{"formula": "non-crystalline In–Ga–Zn oxide with [In]:[Ga]:[Zn] = 5:1:6", "case": "O atom (bonded to 1 In and 2 Zn; 3.83 Å from the defect) at an O vacancy holding one H (charge -1; as H on metal; the missing O was bonded to 4 In; nearest metals In at 1.5 Å, In at 2.1 Å, In at 2.2 Å, In at 2.5 Å and Zn at 3.7 Å)", "xc": "HSE06 on r2SCAN geometries", "remark": "such values missed their lab check; a learned potential made the glass; it may ionize in a larger cell; metals trap two of the electrons, and in HSE06 such forms are almost never as stable as charge +1", "¹⁷O quadrupole coupling C_Q (eQV_zz/h) [MHz]": 4.37}